Computed values

| Formula | Symmetry | Theory | Polycrystalline longitudinal sound velocity [km s⁻¹] | Polycrystalline transverse sound velocity [km s⁻¹] | θD^el [K] |
|---|---|---|---|---|---|
| CFe2Sc2Sn2 | No. 12 | PBEsol | 4.997 | 2.591 | 342.2 |
| CrMnTiV | No. 216 | MACE-MPA-0 (machine-learned potential) | 6.575 | 3.294 | 469.4 |
| Al2B3Ga2InP8 | No. 3 | MACE-MPA-0 (machine-learned potential) | 6.329 | 3.408 | 435.0 |
| Al3As5Ga2InP | No. 8 | GFN1-xTB (tight binding) | 4.697 | 2.420 | 284.5 |
| MnPt4Zn3 | No. 47 | HSE06 | 4.325 | 2.218 | 303.1 |
| triiron aluminide | No. 71 | EAM (force field) | 6.139 | 3.363 | 480.5 |
| In4SbP3 | P-43m | PBEsol | 4.312 | 2.311 | 254.4 |
| ordered In0.6Al0.4P0.8As0.2 | No. 5 | PBEsol | 5.360 | 2.939 | 339.5 |